Ga4Al3P7 in Cm, on the lattice of Ga4Al3As7 / LDA / calculated smallest valence-to-conduction band gap at the same k-point: 1.108 eV
boron nitride, 2D form / PBE / calculated smallest valence-to-conduction band gap at the same k-point: 4.686 eV
Al2B3N5 in Cm, -3% biaxial strain in the (001) plane / LAK / calculated smallest valence-to-conduction band gap at the same k-point: 3.868 eV
In3GaSe4, 2D form, +2.4% uniaxial strain in its plane, at right angles to a shortest lattice vector / HSE06@PBE / calculated smallest valence-to-conduction band gap at the same k-point: 2.002 eV